ωB97M-V//r2SCAN+rVV10 predicts that trisilylamine adsorbed on chlorinated monoclinic HfO2(-111), with 2.3 terminal Cl and 6.9 bridging Cl per nm² (coverage 0.76 per nm², intact) (remark: not checked against measurements) has an adsorption energy (negative if bound) of -0.54 eV. r2SCAN+rVV10 predicts that Hf(OEt)4 adsorbed on bare Mo(110) (coverage 0.65 per nm², intact) (remark: this method missed its lab check; counts from the monomer, though the vapour can be largely dimers) has an adsorption energy (negative if bound) of -3.67 eV. HSE06-D3//r2SCAN+rVV10 gives GeH₄ on Si-CH₃-terminated α-cristobalite SiO₂(101) (4.9 Si-CH₃ per nm²) (not dissociated, surface concentration 0.61E14 cm-2) (remark: not checked against measurements) an adsorption energy (negative if bound) of -0.23 eV. ωB97M-V//r2SCAN+rVV10 gives CO₂ on beta-Si₃N₄ (0001) having 6.0 OH/nm² plus 6.0 NH/nm² (not dissociated, surface concentration 0.67E14 cm-2) (remark: not checked against measurements; the surface is metastable, as it has a lower form) an adsorption energy (negative if bound) of -0.31 eV.